Calculated properties

[PBE] Nb2O5 in P2/m: energy relative to the I4/mmm structure = -81.98 meV/atom
[PBE] α-cristobalite SiO2 in P41212 (remark: doubtful: it includes the strain energy of another functional's geometry): energy relative to the I4/mmm structure = -39.11 meV/atom
[PBE] VO2 in Fm-3m: energy relative to the I4/mmm structure = 351.8 meV/atom, Poisson's ratio (Hill average) = 0.319, longitudinal speed of sound in a polycrystal = 8.831 km/s, transverse speed of sound in a polycrystal = 4.554 km/s, elastic Debye temperature = 732.1 K; vs experiment: VO2 (phase not stated): Debye temperature 700 K (powder, calorimetric, from heat capacity at 150 K, insulating phase)